Computed values

Compound	Space group	Theory	Result
tetragonal GeSiC	I4̄m2	r2SCAN	formation energy 0.3 eV per atom
Ba3Zn11	Immm	PBEsol	bulk modulus 46 GPa